First-principles data

Task: estimate the ωB97X-D3(BJ) result for gaseous C6F6 (name: hexafluorobenzene).
Answer: zero-point energy 1.436 eV

Q: What does ωB97X-D3(BJ) give for gaseous IrH(PF3)2 (name: hydridobis(trifluorophosphine)iridium)?
A: The zero-point energy is 0.806 eV.